Calculated properties

- the aqueous cleavage of the Ge-O bond of Ge(OH)-OGeOH (a cluster model of GeO) by HF, 3 further explicit waters, etchant at 1 mol/L, associative path: r²SCAN-D4/SMD//B3LYP-D4 (remark: this method missed its lab check; rough, as its top isn't a saddle) Gibbs energy of activation at 25 °C taken as the largest increase from the reactants or any preceding minimum 26.8 kJ/mol, log10 of the reaction rate per bond in 1/s from the Eyring equation at 25 °C with 1 M etchant 8.1
- splitting of GeF3-OSiH3 (model cluster for the oxide of SiGe) at its Ge–O bond by HF together with H3O⁺ in aqueous medium, explicit solvation by 3 extra waters, 1 molar etchant in preassociated form, associative channel: ωB97M-V/SMD//B3LYP-D4 (remark: this method missed its lab check; the vibrations don't confirm a saddle) Gibbs energy of activation at 25 °C taken as the largest increase from the reactants or any preceding minimum 33.8 kJ/mol, log10 of the reaction rate per bond in 1/s from the Eyring equation at 25 °C with the preassociated etchant complex at 1 M 6.9
- Si–O bond cleavage in the low-k organosilicate cluster model Si(CH3)(OH)2–OSi(OH)3 by HF with HCl in aqueous solution, reactants plus 3 explicit H2O, preformed etchant complex conc. 1 M, associative mechanism, alt. to lowest path found: ωB97M-V/SMD//B3LYP-D4 (remark: this method missed its lab check) Gibbs energy of activation at 25 °C taken as the largest increase from the reactants or any preceding minimum 53.6 kJ/mol
- OH⁻ attack on a SiF3-OSi(OH)3 cluster representing SiO2 with Si–O bond rupture in aqueous medium, associative attack at 1 molar etchant, with 4 more water molecules included explicitly: r²SCAN-D4/SMD//B3LYP-D4 (remark: this method missed its lab check) Gibbs energy of activation at 25 °C taken as the largest increase from the reactants or any preceding minimum 57.0 kJ/mol, log10 of the reaction rate per bond in 1/s from the Eyring equation at 25 °C with 1 M etchant 2.8
- Si-C bond cleavage of the SiF3-C2H5 cluster by the OH⁻ anion in aqueous solution (pristine or plasma-exposed low-k film model), associative attack at 1 molar etchant, with 3 more water molecules included explicitly: ωB97M-V/C-PCM//B3LYP-D4 (remark: this method missed its lab check) Gibbs energy of activation at 25 °C taken as the largest increase from the reactants or any preceding minimum 139.2 kJ/mol, log10 of the reaction rate per bond in 1/s from the Eyring equation at 25 °C with 1 M etchant -11.6
- aqueous H2O2/NH3 oxidation of the corner Si(OH)-Si bond on an H-terminated Si10 cage representing Si(111), 3 explicit H2O added, c(etchant) = 1 mol/L, etchant parts already associated, alternative path other than the lowest, multistep oxidation: ωB97M-V/SMD//B3LYP-D4 (remark: this method missed its lab check) Gibbs energy of activation at 25 °C taken as the largest increase from the reactants or any preceding minimum 66.4 kJ/mol
- the aqueous cleavage of the Ge-Si bond of GeH2(SiH3)-SiH3 (a cluster model of SiGe) by F⁻, 6 further explicit waters, etchant at 1 mol/L, direct path with no adduct: ωB97M-V/C-PCM//B3LYP-D4 (remark: this method missed its lab check; rough, as its top isn't a saddle; ωB97M-V's barriers for Ge and SiGe are far above those from measured etch rates) Gibbs energy of activation at 25 °C taken as the largest increase from the reactants or any preceding minimum 166.5 kJ/mol, log10 of the reaction rate per bond in 1/s from the Eyring equation at 25 °C with 1 M etchant -16.4
- OH⁻ attack on a Si(GeH3)(OH)2-GeH3 cluster representing SiGe with Si–Ge bond rupture in aqueous medium, no explicit water beyond the model, etchant concentration 1 mol·L⁻¹, associative mechanism: r²SCAN-D4/SMD//B3LYP-D4 (remark: this method missed its lab check; with so few waters the barrier may be far off; ωB97M-V's barriers for Ge and SiGe are far above those from measured etch rates) Gibbs energy of activation at 25 °C taken as the largest increase from the reactants or any preceding minimum 58.9 kJ/mol, log10 of the reaction rate per bond in 1/s from the Eyring equation at 25 °C with 1 M etchant 2.5
- reaction of F⁻ in water that breaks the Si-O bond of Si(OH)3-OSi(CH3)3 (cluster model of a silylated oxide or low-k film), associative attack at 1 molar etchant, with 3 more water molecules included explicitly: ωB97M-V/SMD//B3LYP-D4 (remark: this method missed its lab check) Gibbs energy of activation at 25 °C taken as the largest increase from the reactants or any preceding minimum 75.6 kJ/mol, log10 of the reaction rate per bond in 1/s from the Eyring equation at 25 °C with 1 M etchant -0.4, decimal logarithm of the second-order Eyring rate coefficient per bond in dm³ mol⁻¹ s⁻¹ at 25 °C and infinite dilution -0.4
- cleavage of the Si–H bond in the silicon cluster model Si(SiH3)3–H by HF in aqueous solution, without additional explicit water molecules, etchant 1 mol L⁻¹, direct path (no adduct): ωB97M-V/SMD//B3LYP-D4 (remark: this method missed its lab check) Gibbs energy of activation at 25 °C taken as the largest increase from the reactants or any preceding minimum 175.8 kJ/mol, log10 of the reaction rate per bond in 1/s from the Eyring equation at 25 °C with 1 M etchant -18.0, decimal logarithm of the second-order Eyring rate coefficient per bond in dm³ mol⁻¹ s⁻¹ at 25 °C and infinite dilution -18.0
- HF attack on an Al(OH)2(H2O)-PH2 cluster representing AlP with Al–P bond rupture in aqueous medium, 3 additional explicit water molecules, 1 M etchant, direct pathway without an adduct, not the lowest path found: LC-ωPBE-D3(BJ)/SMD//B3LYP-D4 (remark: this method missed its lab check; the metal has fewer neighbors than in many solids, so may react far more easily than its film; the metal may hold too few waters; ωB97M-V's barriers on metals are below measured ones) Gibbs energy of activation at 25 °C taken as the largest increase from the reactants or any preceding minimum 41.3 kJ/mol
- HF2⁻ attack on a Zr(OH)F2-OZr(OH)3 cluster representing ZrO2 with Zr–O bond rupture in aqueous medium, 3 additional explicit waters, etchant concentration 1 mol L⁻¹, via initial coordination of the entering ligand to the metal, not the lowest route located: PBE0-D3(BJ)/SMD//B3LYP-D4 (remark: this method missed its lab check; the metal has fewer neighbors than in many solids, so may react far more easily than its film; the metal may hold too few waters; ωB97M-V's barriers on metals are below measured ones; forms with a further bridge, which can be much lower, were left out) Gibbs energy of activation at 25 °C taken as the largest increase from the reactants or any preceding minimum 46.3 kJ/mol
- reaction Si(SiH3)(OH)2-SiH3 + F⁻ (Si-Si cleavage, aqueous, Si cluster model), associative attack at 1 molar etchant, with 4 more water molecules included explicitly: ωB97M-V/C-PCM//B3LYP-D4 (remark: this method missed its lab check) Gibbs energy of activation at 25 °C taken as the largest increase from the reactants or any preceding minimum 35.9 kJ/mol, log10 of the reaction rate per bond in 1/s from the Eyring equation at 25 °C with 1 M etchant 6.5
- aqueous SiF3-CH2CH2SiH3 + F⁻ reaction (Si-C cleavage, SiC or SiCO cluster model), associative attack at 1 molar etchant, with 3 more water molecules included explicitly: DLPNO-CCSD(T)/CBS//B3LYP-D4 plus ωB97M-V/SMD solvation (remark: this method missed its lab check) ΔG‡ at 25 °C (maximum rise in G from the reactants or any prior on- or off-path minimum) 131.4 kJ/mol, log10 of the reaction rate per bond in 1/s from the Eyring equation at 25 °C with 1 M etchant -10.2
- Si-Si bond scission by HF(aq) in Si(OH)3-Si(SiH3)(GeH3)2 (a molecular model of SiGe), associative attack at 1 molar etchant, with 3 more water molecules included explicitly: r²SCAN-D4/SMD//B3LYP-D4 (remark: this method missed its lab check) Gibbs energy of activation at 25 °C taken as the largest increase from the reactants or any preceding minimum 50.1 kJ/mol, log10 of the reaction rate per bond in 1/s from the Eyring equation at 25 °C with 1 M etchant 4.0
- cleavage of the Si–O bond in Si(OSiH3)2(CH3)-OSiH3, a molecular model of low-k organosilicate glass, by aqueous HF + H3O⁺, cluster + 3 explicit waters, 1 mol dm⁻³ etchant as a preassociated complex, alternative path no. 2, associative: DLPNO-CCSD(T)/CBS//B3LYP-D4 plus ωB97M-V/SMD solvation (remark: this method missed its lab check) Gibbs energy of activation at 25 °C taken as the largest increase from the reactants or any preceding minimum 96.2 kJ/mol
- aqueous-phase Si–C bond cleavage by H2O in SiF3-CH2Si(OH)3 (SiC or SiCO cluster model), 3 additional explicit water molecules, pure water, associative pathway, not the lowest one found: ωB97M-V/SMD//B3LYP-D4 (remark: this method missed its lab check) Gibbs energy of activation at 25 °C taken as the largest increase from the reactants or any preceding minimum 156.0 kJ/mol
- the aqueous cleavage of the W-O bond of WO2(OH)-OWO2OH (a cluster model of WO3) by HF, 2 further explicit waters, etchant at 1 mol/L, a path on which the metal first binds the new group: ωB97M-V/C-PCM//B3LYP-D4 (remark: this method missed its lab check; a lower path may exist; rough, as its top isn't a saddle; the metal has fewer neighbors than in many solids, so may react far more easily than its film; the metal may hold too few waters; ωB97M-V's barriers on metals are below measured ones; forms with a further bridge, which can be much lower, were left out) Gibbs energy of activation at 25 °C taken as the largest increase from the reactants or any preceding minimum 50.1 kJ/mol, log10 of the reaction rate per bond in 1/s from the Eyring equation at 25 °C with 1 M etchant 4.0
- aqueous cleavage of the Si-O bond of Si(CH3)(OH)2-OSiH3 (a cluster model of a low-k organosilicate) by H2O2 (keeping its O-O bond), associative attack at 1 molar etchant, with 3 more water molecules included explicitly: ωB97M-V/SMD//B3LYP-D4 (remark: this method missed its lab check) Gibbs energy of activation at 25 °C taken as the largest increase from the reactants or any preceding minimum 101.7 kJ/mol, log10 of the reaction rate per bond in 1/s from the Eyring equation at 25 °C with 1 M etchant -5.0, decimal logarithm of the second-order Eyring rate coefficient per bond in dm³ mol⁻¹ s⁻¹ at 25 °C and infinite dilution -5.0
- aqueous cleavage of the Si-O bond of Si(OH)-O at a corner of the cube Si8O12, whose other corners bear H (a cluster model of SiO2) by water (helped by H3PO4), associative attack at 1 molar etchant, with 3 more water molecules included explicitly: PBE0-D3(BJ)/SMD//B3LYP-D4 (remark: this method missed its lab check) Gibbs energy of activation at 25 °C taken as the largest increase from the reactants or any preceding minimum 92.1 kJ/mol, log10 of the reaction rate per bond in 1/s from the Eyring equation at 25 °C with 1 M etchant -3.3
- aq. HO2⁻ oxidation of Si(OH)3-SiH(SiH3)2 (Si-Si bond, Si cluster model), multistep oxidation in 1 M etchant with 3 extra explicit solvent waters: r²SCAN-D4/SMD//B3LYP-D4 (remark: this method missed its lab check) Gibbs energy of activation at 25 °C taken as the largest increase from the reactants or any preceding minimum 36.2 kJ/mol, log10 of the reaction rate per bond in 1/s from the Eyring equation at 25 °C with 1 M etchant 6.4
- Si–O bond cleavage by H2O in the hafnium silicate cluster SiF3-OHf(OH)3 in aqueous solution, 3 additional explicit water molecules, pure water, associative pathway, not the lowest one found: PBE0-D3(BJ)/SMD//B3LYP-D4 (remark: this method missed its lab check; the metal has fewer neighbors than in many solids, so may react far more easily than its film; the metal may hold too few waters; forms with a further bridge, which can be much lower, were left out) Gibbs energy of activation at 25 °C taken as the largest increase from the reactants or any preceding minimum 45.7 kJ/mol
- reaction in which Br2 oxidises the Ge–Ge bond of the germanium model fragment Ge(GeH3)(OH)2-GeH3 in an aqueous medium, one-step oxidation pathway at c_etchant = 1 M, model with 3 additional explicit H₂O: PBE0-D3(BJ)/SMD//B3LYP-D4 (remark: this method missed its lab check; ωB97M-V's barriers for Ge and SiGe are far above those from measured etch rates) Gibbs energy of activation at 25 °C taken as the largest increase from the reactants or any preceding minimum 54.3 kJ/mol, log10 of the reaction rate per bond in 1/s from the Eyring equation at 25 °C with 1 M etchant 3.3
- the aqueous cleavage of the In-As bond of In(OH)2(H2O)-AsH2 (a cluster model of InAs) by OH⁻, 2 further explicit waters, etchant at 1 mol/L, hydrolysis: LC-ωPBE-D3(BJ)/SMD//B3LYP-D4 (remark: this method missed its lab check; the metal has fewer neighbors than in many solids, so may react far more easily than its film; the metal may hold too few waters; ωB97M-V's barriers on metals are below measured ones) Gibbs energy of activation at 25 °C taken as the largest increase from the reactants or any preceding minimum 109.3 kJ/mol, log10 of the reaction rate per bond in 1/s from the Eyring equation at 25 °C with 1 M etchant -6.3
- the aqueous cleavage of the Si-C bond of SiF3-C≡CH (a cluster model of a low-k film, as made or after a plasma) by OH⁻, 3 further explicit waters, etchant at 1 mol/L, an alternative to the lowest path found, associative path: DLPNO-CCSD(T)/CBS//B3LYP-D4 plus ωB97M-V/SMD solvation (remark: this method missed its lab check; rough, as a constrained structure stands in for a saddle) Gibbs energy of activation at 25 °C taken as the largest increase from the reactants or any preceding minimum 86.0 kJ/mol
- the aqueous cleavage of the Mo-O bond of MoO2(OH)-OMoO2OH (a cluster model of MoO3) by HF2⁻, 1 further explicit water, etchant at 1 mol/L, a path on which the metal first binds the new group: ωB97M-V/C-PCM//B3LYP-D4 (remark: this method missed its lab check; the metal has fewer neighbors than in many solids, so may react far more easily than its film; the metal may hold too few waters; with so few waters the barrier may be far off; ωB97M-V's barriers on metals are below measured ones; forms with a further bridge, which can be much lower, were left out) Gibbs energy of activation at 25 °C taken as the largest increase from the reactants or any preceding minimum 31.7 kJ/mol, log10 of the reaction rate per bond in 1/s from the Eyring equation at 25 °C with 1 M etchant 7.2
- the aqueous oxidation of the Si-C bond of Si(OSiH3)2(OH)-CH3 (a cluster model of a low-k organosilicate) by HO2⁻, 3 further explicit waters, etchant at 1 mol/L, multistep oxidation: LC-ωPBE-D3(BJ)/SMD//B3LYP-D4 (remark: this method missed its lab check) Gibbs energy of activation at 25 °C taken as the largest increase from the reactants or any preceding minimum 159.1 kJ/mol, log10 of the reaction rate per bond in 1/s from the Eyring equation at 25 °C with 1 M etchant -15.1
- the aqueous cleavage of the Si-O bond of Si(OH)3-OH by HF2⁻, 4 further explicit waters, etchant at 1 mol/L, an alternative to the lowest path found, associative path: DLPNO-CCSD(T)/CBS//B3LYP-D4 plus ωB97M-V/SMD solvation (remark: this method missed its lab check) Gibbs energy of activation at 25 °C taken as the largest increase from the reactants or any preceding minimum 60.3 kJ/mol
- H3PO4 attack on a Si(OH)2F-OSiH3 cluster representing SiO2 with Si–O bond rupture in aqueous medium, no explicit water beyond the model, etchant concentration 1 mol·L⁻¹, associative mechanism: ωB97M-V/C-PCM//B3LYP-D4 (remark: this method missed its lab check) Gibbs energy of activation at 25 °C taken as the largest increase from the reactants or any preceding minimum 58.0 kJ/mol, log10 of the reaction rate per bond in 1/s from the Eyring equation at 25 °C with 1 M etchant 2.6
- Si–C bond cleavage by HF in the low-k organosilicate cluster model Si(CH3)(OH)2-CH3 in aqueous solution, dissociative reaction path, 1 M etchant, 3 added explicit waters: PBE0-D3(BJ)/SMD//B3LYP-D4 (remark: this method missed its lab check) Gibbs energy of activation at 25 °C taken as the largest increase from the reactants or any preceding minimum 158.7 kJ/mol, log10 of the reaction rate per bond in 1/s from the Eyring equation at 25 °C with 1 M etchant -15.0
- Ge–O bond cleavage in Ge(OH)F2-OSiH3, a cluster model of oxidized SiGe, via acidic hydrolysis with H3O⁺ in aqueous solution, associative attack at 1 molar etchant, with 3 more water molecules included explicitly: PBE0-D3(BJ)/SMD//B3LYP-D4 (remark: this method missed its lab check; probably too high, as the hydronium must stay beside the bond) Gibbs energy of activation at 25 °C taken as the largest increase from the reactants or any preceding minimum 48.7 kJ/mol, log10 of the reaction rate per bond in 1/s from the Eyring equation at 25 °C with 1 M etchant 4.3
- Ge-Ge bond-breaking attack of OH⁻(aq) on the Ge(GeH3)(OH)2-GeH3 cluster model of germanium, associative attack at 1 molar etchant, with 6 more water molecules included explicitly: PBE0-D3(BJ)/SMD//B3LYP-D4 (remark: this method missed its lab check; ωB97M-V's barriers for Ge and SiGe are far above those from measured etch rates) Gibbs energy of activation at 25 °C taken as the largest increase from the reactants or any preceding minimum 65.7 kJ/mol, log10 of the reaction rate per bond in 1/s from the Eyring equation at 25 °C with 1 M etchant 1.3